DFT results

We ran r2SCAN+rVV10 on one CO molecule in amorphous TiSi2O6 (at one cell's bottleneck, in a ring of 3 Ti, 4 Si and 7 O atoms, centred 2.13 Å from the nearest atom of the undisturbed glass, closest contact C to O 2.46 Å) (remark: not checked against measurements; a learned potential made the glass; counted from a lower form of the glass) and found that its diffusion barrier (highest point on the lowest-barrier path through the glass, relative to the lowest-energy site) is 1.53 eV.
We ran PBE0-D3(BJ) on r2SCAN+rVV10 geometries on one N2 molecule in a-GeSe$_2$ (at the migration bottleneck of one glass model, centred 2.4 Å from the nearest atom before gas insertion, tightest contact 2.90 Å from guest N to host Se) (remark: not checked against measurements; a learned potential made the glass; counted from a lower form of the glass; the top is approximate, as no saddle converged) and found that its diffusion barrier (highest point on the lowest-barrier path through the glass, relative to the lowest-energy site) is 1.08 eV.
When one H2 molecule in a-WO$_3$ (at the migration bottleneck of one glass model, centred 3.05 Å from the nearest atom before gas insertion, tightest contact 3.07 Å from guest H to host O) is calculated with rev-vdW-DF2 on r2SCAN+rVV10 geometries (remark: not checked against measurements; a learned potential made the glass; its cells are open ones, with large voids; a lower path may be missing; a structure isn't fully relaxed; the top is approximate, as no saddle converged), the diffusion barrier (highest point on the lowest-barrier path through the glass, relative to the lowest-energy site) is 0.04 eV.